DFT results

Al$_2$ZnNiIr$_2$Zr$_3$ (Amm2, #38); r2SCAN meta-GGA; heat of formation -0.83 eV per atom
InAg$_5$F$_8$ (I$\bar{4}$, #82); SevenNet-0 (machine-learned potential) (remark: without LO-TO splitting); ω$_{max}$(Γ) 368 cm^-1